DFT results

wurtzite GaN (space group P63mc), Mn on Ga's site next to a vacancy of N, charge -1, spin 2, about C1 symmetry, nucleus: Ga with 4 N at 1.92 to 1.96 Å, 5.36 Å from the atom with the most spin / DD-PBE0 on HSE06 geometries (remark: may be spin-contaminated; the isotropic part lacks core polarization) / isotropic hf interaction constant a of ⁶⁹Ga: -14.8 MHz / dipolar hyperfine coupling T(⁶⁹Ga) (A∥ = A_iso + 2T): -0.43 MHz
zinc-blende GaP (space group F-43m), Os on Ga's site, charge 0, spin 1/2, about C3v symmetry, nucleus: Ga with 4 P at 2.36 to 2.40 Å, 3.82 Å from the atom with the most spin, mean of 6 alike / PBEsol on HSE06 geometries (remark: the isotropic part lacks core polarization) / isotropic hf interaction constant a of ⁶⁹Ga: 23.1 MHz / dipolar hyperfine coupling T(⁶⁹Ga) (A∥ = A_iso + 2T): 1.05 MHz
β-Ga2O3 (space group No. 12), Li dopant on a Ga site complexed with a Ti dopant on a Ga site, charge +1, spin 1, on the Ga site with 4 O at a mean 1.84 Å and the Ga site with 6 O at a mean 2.00 Å, about C1 symmetry, nucleus: Ga with 4 O at 1.82 to 1.89 Å, 4.73 Å from the atom with the most spin / r2SCAN on HSE06 geometries (remark: the isotropic part lacks core polarization; in a test radical the isotropic part was over 25% off the all-electron value) / isotropic hf interaction constant a of ⁶⁹Ga: -39.7 MHz / dipolar hyperfine coupling T(⁶⁹Ga) (A∥ = A_iso + 2T): 0.78 MHz